First-principles data

formula, space group, case, theory, remark, result
Y4HfN5, I4/m, "S atom occupying a N lattice site (next to 2 Hf and 4 Y), 1 in 15", hybrid DFT (HSE06), -, mean density of states in a window of roughly ±0.4 eV centred on EF 0.145 states/eV per atom
ScHf2Co4Si4, C2/m, -, DFT (r2SCAN), -, mean density of states in a window of roughly ±0.4 eV centred on EF 0.594 states/eV per atom
CdCN2, R-3m, "Pt atom occupying a Cd lattice site, 1 in 16", AM05, doubtful: it includes the strain energy of another functional's geometry, ΔE_sub 3.2 eV
Ag2CuSn, Pmmn, "In atom occupying a Sn lattice site, 25% In", SCAN, -, mean density of states in a window of roughly ±0.4 eV centred on EF 0.272 states/eV per atom
In3GaAs4, Amm2, -, DFT-PBEsol, -, Voigt–Reuss–Hill shear modulus 17.07 GPa; modulus of elasticity (Hill average) 46.22 GPa; Hill-averaged Poisson ratio 0.354; Vickers hardness (empirical model) 2.578 GPa; polycrystalline longitudinal sound velocity 3.794 km s⁻¹; vt (polycrystal) 1.805 km s⁻¹
TiMo3Te8, Cm, -, r2SCAN+rVV10, -, mean density of states in a window of roughly ±0.4 eV centred on EF 0.427 states/eV per atom
In2STe2, Fdd2, "neutral In-on-Te antisite defect, 30-atom cell", OFR2, -, calculated width of the largest electronic gap close to EF 0.370 eV; calculated electronic gap between occupied and empty levels 0.000 eV
Ge6SSe3Te2, P3m1, "neutral Te vacancy (site 2 of 2), 36-atom cell, from the pure elements", DFT-PBEsol, -, defect formation enthalpy ΔHf 2.2 eV
MgAuZn2, I4/mmm, "(100) face, 4.0 Å film", DFT-PBEsol, -, surface energy 1.0 J/m^2
Ni3AgAl4, P4/mmm, "neutral Ni vacancy (site 2 of 2), 32-atom cell, from the pure elements", hybrid DFT (HSE06), doubtful: it includes the strain energy of another functional's geometry, defect formation enthalpy ΔHf 1.3 eV
Zr4RuRh, P4/mmm, "(101) face, 12.5 Å film", DFT (r2SCAN), -, vacuum work function 3.0 eV
Ni3Fe, P4/mmm, "(110) face, 3.5 Å film", DFT-PBEsol, -, mean density of states in a window of roughly ±0.2 eV centred on EF 1.385 states/eV per atom; spin polarization around the Fermi energy -71.02 %; largest local spin magnetic moment μ_spin 2.973 Bohr magnetons
RbBa2TaO5, Immm, "(100) face, 6.1 Å film", DFT (r2SCAN), -, conduction band minimum below the vacuum level 1.1 eV
Y3Pt2Si3, Cmcm, -, MACE-MPA-0 (machine-learned potential), -, cell volume per atom 20 Å³/atom
CaAg2In, Fm-3m, "(110) face, 4.9 Å film", DFT (r2SCAN), -, surface energy 0.7 J/m^2
BaSrAu4, Immm, "(100) face, 7.1 Å film", DFT-PBEsol, -, vacuum work function 3.3 eV